First-principles data

Compound & Symmetry & Case & Method & Remark & Result \\
\hline
ordered Mg$_{0.6}$Hg$_{0.4}$Se & I$\bar{4}$m2 & - & r²SCAN + spin-orbit coupling & The undoped crystal's own electrons and holes change the coefficient by 10 μV/K or more up to 10¹⁸ per cm³ at 900 K, and the second set's often at heavier doping and lower temperature too. Those values hang on the gap, and on giving electrons and holes the same relaxation time. r2SCAN usually makes a gap too narrow. HSE06 gives these bands a gap of 1.35 eV & a-axis electrical conductivity per relaxation time σ/τ of the undoped material at 600 K 0.00060 ×10¹⁸ per Ω m s; a-axis electrical conductivity per relaxation time σ/τ of the undoped material at 900 K 0.022 ×10¹⁸ per Ω m s; σ$_{c}$/τ (undoped, 600 K) 0.00034 ×10¹⁸ per Ω m s; σ$_{c}$/τ (undoped, 900 K) 0.011 ×10¹⁸ per Ω m s \\
LiBa$_{2}$AlS$_{4}$ & P2$_{1}$/m & conduction electrons & r²SCAN + spin-orbit coupling & - & thermopower S with 1e+18 carriers/cm³ at 300 K -413 μV K⁻¹; thermopower S with 1e+19 carriers/cm³ at 300 K -222 μV K⁻¹; thermopower S with 1e+20 carriers/cm³ at 300 K -73 μV K⁻¹ \\
ZnGa2Se4 & P-42m & at 300 K & r2SCAN & - & 50% thermal conductivity accumulation frequency at 100 nm grain size 57 cm-1; 90% thermal conductivity accumulation frequency at 100 nm grain size 120 cm-1 \\
Bi$_{2}$Te$_{3}$ & R3m & temperature: 300 K & r²SCAN+rVV10 & - & ω at 50% κ$_{ph}$ accumulation 21 cm-1; ω at 90% κ$_{ph}$ accumulation 79 cm-1 \\